DFT results

| Compound | Symmetry | Case | Theory | Remark | Result |
|---|---|---|---|---|---|
| amorphous Si3N4 surface with 4.3 NH2 nm⁻² and 4.3 NH nm⁻² | - | reaction [C5H7O2]* + RuCpEt(CO)2 → [C5H7O2]Ru(C5H5)Et(CO)* + CO (RuCpEt(CO)2 = dicarbonyl(cyclopentadienyl)(ethyl)ruthenium) at a full inhibitor layer of acetylacetone (enol) (bound by Hacac + NH2* → C5H7O2* + NH3; 3.4 per nm²), 1.16 nm² cell, gas at 10 Pa | transition-state theory on optB88-vdW//r²SCAN+rVV10 | not checked against measurements; an unconfirmed saddle; its edge-sharing tetrahedra may be unusually reactive; one patch of a glass that a learned potential made; the slab has a lower form; with estimated vibrations | Arrhenius parameter Ea for the rate constant from the adsorbed state at 250 °C 2.11 eV; base-10 logarithm of the unimolecular rate constant from the adsorbed state in s⁻¹ at 250 °C -8.9; log10(k_rev/s⁻¹) at 250 °C 10.0; log10 of the reaction probability at 250 °C -20.0 |
| Ta3N5 | Cmcm | interstitial Mg | hybrid DFT (HSE06) | a further charge may be stable; a lower state may be missing; this method missed its lab check | upper limit of the stable charge-state range 2 e; lower limit of the stable charge states 0.00 e |
| amorphous oxide with a metal composition of In:Ga:Zn = 4:1:1 | - | In atom (bonded to 6 O; 3.26 Å from the defect) at interstitial H (charge -1; as a hydroxyl; nearest metals Zn at 2.2 Å, In at 2.4 Å, In at 2.6 Å, Ga at 2.7 Å and Zn at 3.2 Å) | DFT (r2SCAN) | such values missed their lab check, which had only other elements; a learned potential made the glass; the structure isn't a minimum in HSE06; metals trap two of the electrons, and in HSE06 such forms are almost never as stable as charge +1; includes a lasting rearrangement of the glass | indium-115 quadrupolar coupling C_Q 98 MHz; electric-field-gradient (EFG) asymmetry η 0.20 |
| reaction Co(Me-amd)* + O* → Co(CH3NC(CH3)NCH2)* + OH* on Co(0001) | - | Me-amd: N,N'-dimethylacetamidinate | optB88-vdW//rev-vdW-DF2 | the same calculation in rev-vdW-DF2 missed its lab check | activation energy Ea (reference: reactants adsorbed separately) 1.38 eV |